Relaxed structures from a DFT study of interstitial H near the interface of Hf0.5Zr0.5O2/SiO2 on Si(001)

They can include metastable forms and reference structures, such as a clean host or a free molecule. Learned potentials proposed many of the starting structures, and made any amorphous part.

A periodic cell (H5Hf17O130Si122Zr16, charge +1), relaxed in r2SCAN:
290
Lattice="10.8885 0 0 0 10.8885 0 1.0861 -0.355 38.0228" pbc="T T T"
O 2.852 2.741 0.118
O 8.318 8.121 0.18
Si 4.03 3.866 0.284
Si 9.459 9.28 0.267
Si 1.594 1.741 0.41
Si 2.006 7.062 0.389
Si 4.104 9.398 0.413
Si 7.205 6.979 0.497
Si 7.511 1.809 0.573
Si 9.182 3.588 0.598
Si 0.241 8.161 1.545
Si 2.828 0.063 1.609
Si 5.672 2.793 1.65
Si 8.483 0.03 1.717
Si 3.031 5.472 1.724
Si 5.634 8.205 1.737
Si 0.104 2.775 1.845
Si 8.313 5.395 1.795
Si 4.269 1.391 2.974
Si 9.784 6.806 2.998
Si 1.53 9.546 2.998
Si 7.032 9.583 3.046
Si 1.559 4.168 3.07
Si 4.346 6.816 3.128
Si 9.786 1.308 3.191
Si 6.927 4.116 3.155
Si 5.627 0.04 4.382
Si 8.349 2.719 4.438
Si 2.928 2.75 4.376
Si 0.214 5.502 4.44
Si 2.912 8.202 4.384
Si 8.402 8.179 4.369
Si 0.257 -0.038 4.493
Si 5.647 5.479 4.534
Si 1.605 1.386 5.79
Si 6.979 1.377 5.78
Si 4.251 4.094 5.802
Si 9.731 4.105 5.775
Si 7.057 6.85 5.806
Si 1.567 6.86 5.782
Si 9.733 9.512 5.795
Si 4.282 9.556 5.763
Si 8.359 0.011 7.113
Si 0.211 2.743 7.132
Si 5.636 2.743 7.14
Si 2.908 5.485 7.134
Si 5.659 8.205 7.138
Si 2.949 0.031 7.162
Si 8.391 5.463 7.165
Si 11.092 8.174 7.164
Si 4.311 1.394 8.527
Si 9.713 1.376 8.477
Si 1.559 4.13 8.493
Si 6.997 4.097 8.502
Si 4.289 6.823 8.493
Si 9.742 6.823 8.54
Si 1.565 9.543 8.504
Si 7.023 9.563 8.504
Si 11.052 -0.003 9.834
Si 2.95 2.799 9.84
Si 5.689 0.038 9.872
Si 8.347 2.722 9.858
Si 5.643 5.46 9.863
Si 11.096 5.458 9.888
Si 2.944 8.192 9.861
Si 8.363 8.195 9.879
Si 1.557 1.398 11.083
Si 9.687 4.098 11.203
Si 1.579 6.833 11.228
Si 6.981 6.835 11.221
Si 4.345 9.549 11.203
Si 7.021 1.374 11.29
Si 4.311 4.12 11.277
Si 9.7 9.556 11.271
Si 2.959 0.099 12.41
Si 11.066 2.676 12.453
Si 2.961 5.526 12.618
Si 8.335 5.482 12.569
Si 5.67 8.194 12.637
Si 11.101 8.191 12.584
Si 8.322 -0.021 12.703
Si 5.669 2.742 12.661
Si 1.534 4.058 13.746
Si 1.658 9.621 13.757
Si 4.273 1.324 13.94
Si 9.777 1.345 13.938
Si 9.716 6.837 13.935
Si 7.008 4.144 14.02
Si 4.246 6.932 14.063
Si 6.985 9.501 14.157
Si 2.623 2.516 15.094
Si 10.929 5.216 15.078
Si 0.544 0.198 15.172
Si 8.725 3.007 15.181
Si 3.268 8.787 15.233
Si 5.848 5.775 15.317
Si 5.082 10.414 15.253
Si 8.213 7.868 15.456
O 1.556 1.397 15.636
O 9.838 4.117 15.697
O 7.044 6.779 15.806
H 0.818 5.862 16.16
O 8.149 2.253 16.521
O 3.079 3.266 16.471
O 11.183 10.265 16.58
H 5.359 -0.042 16.655
O 5.116 5.371 16.73
O 2.477 8.662 16.706
O 8.884 8.158 16.945
Si 1.272 9.38 17.541
Si 7.887 2.766 18.02
Si 2.553 3.39 17.989
O 6.465 3.546 18.023
O 1.06 4.062 18.043
O 9.989 5.973 17.99
Si 5.282 4.638 18.139
Si 9.756 7.566 18.179
O 11.202 8.281 18.249
O 9.236 3.537 18.509
Si 10.502 4.567 18.618
O 2.504 1.956 18.707
O 3.811 4.189 18.683
O 1.955 10.275 18.709
O 7.591 1.526 18.992
O 5.874 5.6 19.324
Si 1.924 0.745 19.584
O 8.961 7.8 19.617
O 11.242 1.103 19.914
O 6.539 10.271 20.088
O 10.765 4.81 20.197
Si 7.356 0.768 20.372
Si 6.481 5.274 20.769
O 8.85 0.391 20.92
O 2.767 0.599 20.957
O 7.874 4.556 21.036
Si 10.297 1.039 21.199
Si 9.218 8.046 21.201
Hf 6.014 8.867 21.328
H 5.855 3.113 21.527
O 5.397 4.038 21.477
O 6.379 6.682 21.533
O 10.435 8.978 21.517
O 6.66 1.638 21.575
O 3.506 5.778 21.686
Zr 9.818 4.53 21.837
O 4.183 8.29 21.942
O 10.121 2.485 21.988
O 7.88 8.621 22.035
O 9.348 6.644 22.071
O 2.883 3.152 22.163
O 1.613 7.634 22.172
Si 3.919 4.343 22.282
Si 3.098 7.185 22.41
O 11 0.287 22.452
O 5.467 10.318 22.616
Hf 3.115 1.047 22.849
Zr 0.714 9.199 23.133
O 11.365 4.865 23.184
O 2.591 9.96 23.327
Zr 7.63 6.692 23.384
Hf 6.564 0.932 23.582
O 4.873 2.001 23.634
O 1.591 1.851 23.795
O 6.483 5.043 23.812
O 3.861 4.587 23.912
O 8.399 1.962 23.973
O 8.891 4.905 23.958
Hf 10.439 1.544 24.066
O 3.397 7.192 24.081
O 5.922 7.656 24.102
Zr 4.468 9.228 24.176
Hf 1.848 3.851 24.269
O 11.52 7.825 24.707
Zr 10.451 6.033 24.825
O 10.654 10.615 24.828
O 8.777 7.486 24.85
O 6.252 10.208 24.928
Hf 5.077 5.957 25.034
O 3.716 0.36 25.103
Zr 7.533 3.649 25.059
O 10.991 3.122 25.324
O 1.422 5.482 25.549
O 6.585 1.718 25.559
Zr 4.549 2.237 25.842
O 5.614 4.057 25.942
O 2.706 3.03 25.984
Hf 2.186 7.326 26.081
O 3.736 8.777 26.076
O 6.752 6.268 26.337
O 3.806 6.055 26.562
O 8.627 9.748 26.599
O 9.805 5.996 26.689
Zr 6.818 10.624 26.832
O 1.465 0.789 26.92
Hf 8.323 7.594 26.867
O 1.284 9.115 26.934
Hf 10.533 10.429 26.87
O 8.018 3.748 26.954
Zr 3.023 10.473 26.976
O 9.933 1.47 27.088
Hf 0.932 2.724 27.253
O 4.74 0.848 27.4
O 6.522 8.774 27.621
Zr 6.513 4.917 27.942
O 1.933 6.885 28.115
O 9.97 7.928 28.124
O 7.301 1.133 28.232
O 10.393 3.923 28.276
O 4.923 3.598 28.412
O 2.251 3.762 28.409
Hf 8.888 2.498 28.466
Zr 3.366 5.466 28.571
O 8.025 6.185 28.609
Hf 9.955 5.856 28.862
O 5.235 6.373 28.917
O 10.619 10.338 28.948
O 2.779 9.715 28.957
Zr 0.838 8.511 29.079
Zr 5.627 1.867 29.283
O 0.912 1.868 29.415
O 7.304 3.471 29.463
Hf 5.783 8.311 29.473
O 5.435 10.46 29.716
O 3.74 1.494 29.947
O 11.097 6.916 30.204
O 9.26 1.881 30.35
Hf 2.355 2.945 30.302
O 2.952 5.07 30.459
O 7.39 8.187 30.46
Hf 3.632 10.356 30.601
Zr 10.892 0.488 30.688
O 9.545 4.693 30.804
O 4.418 8.459 30.962
O 0.903 9.36 30.99
O 5.83 2.536 31.318
Zr 7.918 3.26 31.503
O 1.979 0.87 31.672
O 1.037 3.691 31.713
Si 10.57 4.516 32.035
Si 7.716 8.406 32.029
O 7.072 4.968 32.148
O 3.478 3.342 32.175
O 2.401 7.211 32.34
O 9.179 7.848 32.285
Hf 11.17 7.866 32.257
O 9.877 0.124 32.391
O 7.47 9.96 32.376
Si 4.832 2.596 32.611
Zr 2.517 5.175 32.579
O 7.778 1.705 32.708
O 11.222 5.816 32.722
O 3.214 9.836 32.759
O 6.503 7.61 32.856
Si 8.393 0.251 33.022
O 4.292 1.096 32.962
O 4.733 5.954 33.048
Si 2.767 0.478 33.072
O 9.745 3.6 33.13
Hf 4.061 7.955 33.053
Si 6.381 5.956 33.193
O 5.444 3.326 33.93
O 11.196 8.737 34.023
O 1.937 0.782 34.384
O 2.435 5.223 34.527
O 8.229 0.069 34.636
O 7.195 5.839 34.594
Si 9.978 3.442 34.802
O 3.409 7.637 34.899
O 11.506 2.884 35.12
O 8.779 2.512 35.313
O 9.643 4.92 35.349
O 9.259 7.476 35.317
O 3.481 2.556 35.389
Si 1.955 1.961 35.516
Si 5.108 2.815 35.467
Si 10.748 8.16 35.46
O 6.189 1.585 35.61
Si 8.494 6.067 35.563
Si 2.439 6.482 35.551
Si 7.799 1.253 35.654
O 11.818 7.001 35.818
O 5.434 3.833 36.696
O 10.803 9.249 36.687
O 1.865 1.279 36.979
O 2.871 5.91 37.003
O 8.161 0.802 37.146
O 7.876 5.999 37.059
H 5.836 9.612 37.221
H 10.744 3.646 37.283
O 4.106 7.908 37.957

A periodic cell (H5Hf17O130Si122Zr16, charge -1), relaxed in r2SCAN:
290
Lattice="10.8885 0 0 0 10.8885 0 1.0861 -0.355 38.0228" pbc="T T T"
O 2.872 2.729 0.169
O 8.336 8.113 0.219
Si 4.048 3.859 0.297
Si 9.479 9.271 0.264
Si 1.607 1.733 0.426
Si 2.023 7.049 0.375
Si 4.126 9.389 0.426
Si 7.22 6.969 0.505
Si 7.528 1.8 0.57
Si 9.202 3.579 0.61
Si 0.262 8.149 1.543
Si 2.846 0.052 1.621
Si 8.503 0.022 1.717
Si 5.694 2.784 1.66
Si 3.044 5.466 1.728
Si 8.329 5.383 1.806
Si 5.653 8.194 1.752
Si 0.119 2.764 1.864
Si 4.293 1.377 2.982
Si 9.808 6.794 3.002
Si 1.551 9.528 3.005
Si 1.58 4.158 3.079
Si 4.361 6.803 3.137
Si 7.056 9.573 3.052
Si 9.802 1.293 3.202
Si 6.948 4.101 3.169
Si 5.65 0.025 4.391
Si 2.949 2.737 4.383
Si 0.234 5.489 4.449
Si 2.932 8.187 4.396
Si 8.425 8.165 4.375
Si 8.369 2.702 4.452
Si 5.665 5.465 4.543
Si 0.277 10.834 4.5
Si 1.628 1.369 5.796
Si 7.002 1.358 5.794
Si 4.271 4.078 5.811
Si 9.755 4.088 5.785
Si 1.589 6.841 5.793
Si 7.08 6.834 5.812
Si 4.307 9.54 5.773
Si 9.756 9.494 5.804
Si 8.383 -0.011 7.126
Si 0.236 2.724 7.143
Si 5.657 2.726 7.149
Si 2.93 5.466 7.147
Si 5.684 8.187 7.148
Si 2.973 0.015 7.169
Si 8.414 5.446 7.173
Si 0.225 8.154 7.174
Si 4.336 1.375 8.536
Si 9.739 1.354 8.487
Si 1.584 4.108 8.508
Si 7.02 4.078 8.508
Si 4.317 6.803 8.504
Si 1.592 9.523 8.508
Si 7.05 9.538 8.521
Si 9.766 6.8 8.55
Si 11.079 -0.029 9.841
Si 5.714 0.02 9.883
Si 8.368 2.7 9.862
Si 2.98 2.779 9.855
Si 5.671 5.439 9.876
Si 11.117 5.435 9.902
Si 2.972 8.175 9.866
Si 8.388 8.163 9.897
Si 1.586 1.37 11.087
Si 9.7 4.074 11.214
Si 1.61 6.814 11.23
Si 7.011 6.8 11.249
Si 4.373 9.529 11.211
Si 7.048 1.356 11.302
Si 4.344 4.1 11.294
Si 9.731 9.525 11.28
Si 2.988 0.076 12.422
Si 11.083 2.645 12.443
Si 8.352 5.435 12.61
Si 2.991 5.514 12.623
Si 5.698 8.174 12.647
Si 11.136 8.162 12.595
Si 8.351 -0.048 12.703
Si 5.705 2.725 12.686
Si 1.551 4.034 13.714
Si 1.696 9.593 13.769
Si 4.303 1.304 13.949
Si 9.811 1.307 13.934
Si 9.755 6.8 13.943
Si 7.031 4.099 14.092
Si 4.277 6.917 14.074
Si 7.022 9.477 14.162
Si 2.644 2.515 15.076
Si 10.963 5.168 15.086
Si 0.58 0.172 15.181
Si 8.764 2.924 15.231
Si 3.31 8.777 15.255
Si 5.126 10.4 15.263
Si 5.864 5.769 15.358
Si 8.266 7.847 15.46
O 1.585 1.388 15.602
O 9.88 4.057 15.681
O 7.094 6.76 15.769
H 0.884 5.798 16.15
O 3.058 3.334 16.412
O 8.277 2.107 16.562
O 11.227 10.256 16.586
H 5.41 -0.05 16.658
O 2.525 8.683 16.715
O 5.103 5.474 16.765
O 8.955 8.136 16.921
O 6.459 3.511 17.641
Si 1.314 9.38 17.573
O 10.052 5.939 17.928
Si 7.85 2.741 18.003
Si 2.581 3.386 17.965
O 1.062 4 18.063
Si 5.337 4.595 18.103
Si 9.813 7.523 18.172
O 11.259 8.244 18.221
O 9.19 3.55 18.477
O 2.624 1.904 18.573
O 3.846 4.181 18.63
Si 10.494 4.533 18.63
O 1.961 10.28 18.741
O 7.388 1.676 19.093
O 6.075 5.34 19.315
H 5.497 7.97 19.304
Si 2.022 0.792 19.571
O 9.024 7.753 19.583
O 11.392 1.28 19.899
O 6.557 10.286 20.12
O 10.724 4.802 20.193
Si 7.462 0.701 20.384
O 9.054 0.358 20.51
O 2.858 0.665 20.929
Si 6.399 5.098 20.875
Hf 5.912 8.625 20.948
Si 10.353 1.081 21.103
O 7.855 4.496 21.188
Si 9.184 8.037 21.182
O 5.272 4.106 21.515
O 6.322 6.589 21.515
O 10.353 9.007 21.55
O 3.361 5.859 21.7
O 7.051 1.394 21.768
O 10.062 2.478 21.941
Zr 9.767 4.535 21.861
O 7.772 8.548 21.878
O 4.218 8.375 22.021
O 9.35 6.651 22.069
O 1.615 7.791 22.131
O 2.833 3.23 22.243
Si 3.898 4.431 22.272
O 10.985 0.323 22.388
Si 3.069 7.273 22.422
O 5 -0.157 22.725
Hf 3.227 1.08 22.838
Zr 0.674 9.277 23.137
O 11.338 4.872 23.196
Zr 7.579 6.736 23.33
O 2.514 10.057 23.413
Hf 6.459 0.998 23.612
O 1.595 1.856 23.82
O 4.869 2.215 23.783
O 3.818 4.712 23.916
O 6.476 5.101 23.857
Hf 10.441 1.603 23.998
O 8.876 4.941 23.967
O 8.417 2.072 24.088
O 3.344 7.271 24.089
O 5.897 7.675 24.128
Zr 4.48 9.305 24.121
Hf 1.868 3.854 24.228
O 11.481 7.868 24.695
O 10.605 -0.208 24.809
Zr 10.44 6.061 24.803
O 8.733 7.51 24.839
O 6.324 10.195 24.845
Hf 5.051 6.011 25.029
Zr 7.538 3.693 25.056
O 3.755 0.442 25.193
O 10.978 3.158 25.322
O 1.4 5.533 25.543
O 6.577 1.719 25.66
Zr 4.552 2.318 25.931
O 2.689 3.093 26
O 5.619 4.127 25.977
Hf 2.162 7.381 26.035
O 3.712 8.829 26.054
O 6.713 6.331 26.397
O 3.78 6.107 26.577
O 8.626 9.776 26.61
O 9.769 6.03 26.684
Zr 6.82 -0.201 26.772
Hf 8.298 7.623 26.839
Hf 10.528 10.484 26.837
O 1.454 0.833 26.944
O 1.255 9.155 26.929
O 7.998 3.777 26.988
Zr 3.032 10.512 26.953
O 9.934 1.513 27.121
Hf 0.91 2.77 27.2
O 4.755 0.84 27.476
O 6.486 8.842 27.629
Zr 6.481 4.937 27.931
O 1.886 6.915 28.108
O 9.946 7.945 28.139
O 7.317 1.113 28.274
O 10.382 3.952 28.293
O 4.909 3.55 28.374
O 2.221 3.798 28.422
Hf 8.865 2.533 28.462
Zr 3.314 5.516 28.538
O 8.005 6.187 28.635
Hf 9.932 5.891 28.836
O 5.192 6.393 28.937
O 10.603 10.366 28.948
O 2.777 9.709 28.955
Zr 11.703 8.542 29.054
Zr 5.622 1.838 29.283
O 0.904 1.891 29.466
O 7.266 3.469 29.491
Hf 5.762 8.337 29.453
O 5.412 10.473 29.792
O 3.722 1.5 29.986
O 11.071 6.949 30.221
Hf 2.359 2.969 30.29
O 9.243 1.906 30.371
O 2.953 5.099 30.466
O 7.362 8.209 30.465
Hf 3.588 10.36 30.603
Zr 10.876 0.514 30.674
O 9.523 4.697 30.836
O 4.399 8.459 30.979
O 0.914 9.383 30.988
O 5.822 2.533 31.351
Zr 7.902 3.263 31.487
O 1.969 0.874 31.716
O 1.04 3.718 31.721
Si 10.564 4.527 32.045
Si 7.699 8.435 32.024
O 3.472 3.364 32.196
O 7.08 4.978 32.178
Hf 11.156 7.88 32.217
O 9.164 7.887 32.298
O 9.873 0.132 32.406
O 2.385 7.232 32.353
O 7.452 9.986 32.39
Zr 2.502 5.195 32.545
Si 4.821 2.613 32.628
O 11.207 5.834 32.732
O 7.784 1.733 32.753
O 3.227 9.852 32.799
O 6.503 7.63 32.874
Si 8.392 0.27 33.023
O 4.278 1.134 33.044
Hf 4.061 7.969 33.028
Si 2.765 0.489 33.096
O 4.736 5.969 33.061
O 9.775 3.603 33.166
Si 6.38 5.976 33.199
O 5.435 3.348 33.956
O 11.204 8.728 34.024
O 1.94 0.784 34.424
O 2.433 5.223 34.521
O 8.234 0.073 34.648
O 7.192 5.861 34.615
Si 9.991 3.45 34.816
O 3.418 7.647 34.91
O 11.514 2.893 35.177
O 8.802 2.517 35.36
O 9.643 4.92 35.387
O 9.269 7.478 35.352
Si 1.962 1.966 35.539
O 3.487 2.566 35.452
Si 5.112 2.825 35.475
Si 2.453 6.484 35.53
Si 10.766 8.153 35.451
O 6.2 1.602 35.64
Si 8.495 6.071 35.568
Si 7.809 1.26 35.654
O 11.834 7.004 35.85
O 5.443 3.833 36.722
O 10.811 9.243 36.695
O 1.872 1.278 37.011
O 2.89 5.907 36.995
O 7.88 6.003 37.076
O 8.162 0.793 37.156
H 5.865 9.607 37.242
H 10.783 3.656 37.311
O 4.131 7.899 37.977

A periodic cell (H5Hf17O130Si122Zr16, charge -1), relaxed in r2SCAN:
290
Lattice="10.8885 0 0 0 10.8885 0 1.0861 -0.355 38.0228" pbc="T T T"
O 2.873 2.748 0.157
O 8.335 8.133 0.207
Si 4.052 3.875 0.284
Si 9.482 9.286 0.254
Si 1.612 1.748 0.422
Si 2.027 7.064 0.375
Si 4.128 9.405 0.412
Si 7.223 6.984 0.498
Si 7.532 1.816 0.567
Si 9.208 3.597 0.6
Si 0.265 8.169 1.535
Si 2.853 0.07 1.611
Si 5.698 2.805 1.649
Si 8.512 0.041 1.711
Si 3.054 5.484 1.722
Si 5.657 8.214 1.74
Si 8.337 5.403 1.796
Si 0.124 2.786 1.855
Si 4.297 1.399 2.971
Si 9.811 6.817 2.993
Si 1.554 9.55 2.993
Si 7.059 9.595 3.041
Si 1.586 4.18 3.07
Si 4.367 6.826 3.128
Si 9.808 1.316 3.193
Si 6.952 4.125 3.155
Si 5.655 0.05 4.379
Si 8.374 2.729 4.437
Si 2.955 2.76 4.373
Si 0.24 5.514 4.437
Si 2.936 8.212 4.383
Si 8.43 8.189 4.364
Si 0.284 -0.03 4.489
Si 5.673 5.49 4.531
Si 1.632 1.395 5.785
Si 7.006 1.387 5.777
Si 4.278 4.104 5.798
Si 9.758 4.116 5.77
Si 1.593 6.87 5.78
Si 7.084 6.86 5.801
Si 9.76 9.522 5.791
Si 4.309 9.567 5.759
Si 8.388 0.024 7.108
Si 0.239 2.753 7.125
Si 5.664 2.753 7.136
Si 2.938 5.497 7.129
Si 5.686 8.215 7.132
Si 2.977 0.042 7.157
Si 8.42 5.474 7.16
Si 0.231 8.185 7.161
Si 4.341 1.402 8.521
Si 9.742 1.389 8.472
Si 1.589 4.14 8.483
Si 7.026 4.109 8.496
Si 4.319 6.835 8.49
Si 9.77 6.834 8.535
Si 1.595 9.554 8.5
Si 7.052 9.575 8.495
Si 11.082 0.01 9.828
Si 2.983 2.812 9.829
Si 5.717 0.044 9.867
Si 8.375 2.734 9.853
Si 5.675 5.474 9.859
Si 11.13 5.469 9.878
Si 2.975 8.204 9.859
Si 8.391 8.21 9.869
Si 1.595 1.409 11.068
Si 9.719 4.115 11.19
Si 1.611 6.843 11.222
Si 7.011 6.855 11.215
Si 4.379 9.555 11.206
Si 7.048 1.381 11.281
Si 4.342 4.132 11.269
Si 9.727 9.568 11.261
Si 2.996 0.115 12.403
Si 11.102 2.689 12.428
Si 2.999 5.541 12.613
Si 8.374 5.509 12.552
Si 11.13 8.205 12.571
Si 8.346 -0.013 12.695
Si 5.698 2.752 12.65
Si 5.698 8.198 12.65
Si 1.567 4.071 13.723
Si 1.692 9.632 13.737
Si 4.301 1.34 13.941
Si 9.81 1.36 13.902
Si 9.746 6.865 13.931
Si 7.046 4.167 13.979
Si 4.278 6.929 14.085
Si 7.013 9.511 14.165
Si 0.561 0.202 15.146
Si 2.642 2.533 15.09
Si 8.76 3.031 15.131
Si 10.975 5.243 15.056
Si 3.283 8.796 15.236
Si 5.886 5.749 15.332
Si 5.105 10.427 15.258
Si 8.243 7.88 15.477
O 1.576 1.401 15.589
O 9.877 4.139 15.624
O 7.072 6.783 15.769
H 0.872 5.881 16.133
O 8.167 2.263 16.421
O 3.071 3.292 16.452
O 11.186 10.259 16.531
H 5.386 -0.025 16.655
O 5.207 5.28 16.727
O 2.467 8.669 16.68
O 8.897 8.161 16.954
Si 1.267 9.398 17.534
Si 7.942 2.675 17.978
Si 2.566 3.41 17.993
O 6.482 3.401 18.007
O 1.084 4.107 18.024
O 10.042 5.995 17.953
Si 5.359 4.548 18.163
Si 9.763 7.568 18.212
O 11.201 8.308 18.24
O 9.245 3.575 18.388
Si 10.506 4.575 18.606
O 2.482 1.966 18.668
O 3.845 4.181 18.655
O 1.962 10.31 18.661
O 7.898 1.363 18.842
O 5.976 5.527 19.294
Si 1.902 0.768 19.572
O 8.976 7.754 19.635
O 11.238 1.114 19.9
H 5.835 1.331 19.875
O 6.584 9.994 20.021
Si 7.175 0.705 20.21
O 10.725 4.777 20.186
O 8.84 0.179 20.655
Si 6.391 5.203 20.828
O 2.761 0.596 20.922
Si 10.157 0.929 21.089
O 7.841 4.565 21.11
Si 9.204 8.028 21.229
Hf 6.009 8.828 21.396
O 5.302 4.173 21.483
O 6.366 6.681 21.512
O 10.442 8.937 21.505
O 3.276 5.763 21.728
O 7.073 1.283 21.797
Zr 9.745 4.455 21.819
O 9.981 2.4 21.907
O 4.132 8.253 21.986
O 9.356 6.613 22.09
O 7.888 8.583 22.106
O 2.873 3.151 22.212
O 1.541 7.657 22.238
Si 3.916 4.37 22.252
O 10.901 0.253 22.395
Si 3.018 7.18 22.449
O 5.322 10.341 22.642
Hf 3.164 1.032 22.793
Zr 0.663 9.235 23.146
O 11.318 4.785 23.171
Zr 7.606 6.64 23.35
O 2.545 9.981 23.337
Hf 6.574 0.874 23.589
O 4.876 1.98 23.666
O 1.596 1.798 23.751
O 3.854 4.598 23.913
O 6.471 5.019 23.879
Hf 10.426 1.545 23.961
O 8.874 4.872 23.964
O 8.43 1.99 24.115
O 3.339 7.191 24.126
O 5.88 7.615 24.087
Hf 1.86 3.808 24.204
Zr 4.424 9.204 24.183
O 11.468 7.835 24.741
Zr 10.445 6.015 24.777
O 8.729 7.452 24.844
O 10.642 10.642 24.822
Hf 5.046 5.939 25.039
O 6.246 10.126 24.953
O 3.716 0.312 25.145
Zr 7.533 3.623 25.082
O 11.006 3.079 25.302
O 1.403 5.468 25.507
O 6.581 1.682 25.628
Zr 4.546 2.218 25.787
O 2.697 3.013 25.96
O 5.597 4.039 26.008
Hf 2.145 7.313 26.07
O 3.706 8.749 26.115
O 6.706 6.286 26.389
O 3.771 6.034 26.585
O 8.634 9.743 26.599
O 9.791 5.988 26.668
Zr 6.83 -0.25 26.809
Hf 8.309 7.581 26.839
Hf 10.536 10.443 26.845
O 1.466 0.787 26.959
O 8.004 3.748 26.999
O 1.267 9.119 26.951
Zr 3.034 10.469 26.978
O 9.942 1.472 27.137
Hf 0.922 2.726 27.189
O 4.718 0.876 27.433
O 6.524 8.792 27.646
Zr 6.492 4.921 27.955
O 1.866 6.848 28.116
O 9.96 7.913 28.12
O 7.294 1.124 28.273
O 10.399 3.917 28.283
O 2.238 3.746 28.405
Hf 8.88 2.504 28.473
O 4.895 3.645 28.52
Zr 3.347 5.461 28.559
O 8.028 6.163 28.625
Hf 9.959 5.858 28.822
O 5.202 6.397 28.943
O 2.776 9.675 28.974
O 10.603 10.326 28.958
Zr 11.709 8.509 29.063
Zr 5.607 1.865 29.271
O 0.9 1.858 29.473
O 7.288 3.458 29.495
Hf 5.779 8.32 29.469
O 5.407 10.45 29.745
O 3.725 1.479 29.985
O 11.061 6.926 30.225
Hf 2.352 2.942 30.288
O 9.243 1.87 30.378
O 2.898 5.084 30.469
O 7.382 8.189 30.476
Hf 3.603 10.34 30.608
Zr 10.88 0.479 30.683
O 9.541 4.662 30.827
O 4.42 8.453 30.998
O 0.915 9.353 30.997
O 5.837 2.498 31.346
Zr 7.912 3.238 31.493
O 1.976 0.846 31.714
O 1.045 3.671 31.744
Si 10.573 4.495 32.044
Si 7.709 8.411 32.038
O 3.491 3.351 32.176
O 7.083 4.956 32.173
Hf 11.161 7.851 32.223
O 9.17 7.859 32.319
O 9.878 0.109 32.418
O 2.394 7.206 32.357
O 7.458 9.962 32.404
Si 4.831 2.59 32.619
Zr 2.508 5.167 32.558
O 11.218 5.803 32.728
O 7.789 1.711 32.761
O 3.231 9.83 32.807
O 6.506 7.606 32.878
Si 8.397 0.248 33.035
O 4.28 1.113 33.035
Hf 4.065 7.947 33.038
Si 2.768 0.467 33.098
O 4.739 5.945 33.066
O 9.766 3.588 33.166
Si 6.385 5.952 33.199
O 5.443 3.328 33.945
O 11.217 8.711 34.022
O 1.943 0.772 34.423
O 2.431 5.211 34.533
O 7.2 5.839 34.613
O 8.237 0.059 34.66
Si 9.989 3.439 34.816
O 3.42 7.633 34.916
O 11.514 2.881 35.167
O 9.274 7.47 35.346
O 8.8 2.51 35.361
O 3.489 2.558 35.439
O 9.649 4.911 35.385
Si 1.964 1.959 35.533
Si 5.115 2.817 35.468
Si 2.452 6.474 35.539
Si 10.77 8.146 35.45
O 6.199 1.592 35.641
Si 8.502 6.063 35.566
Si 7.809 1.251 35.658
O 11.834 6.997 35.859
O 5.446 3.836 36.705
O 10.815 9.248 36.683
O 1.876 1.28 37.008
O 2.893 5.905 37.004
O 7.885 6.006 37.072
O 8.162 0.794 37.161
H 5.862 9.62 37.224
H 10.789 3.671 37.3
O 4.131 7.914 37.967
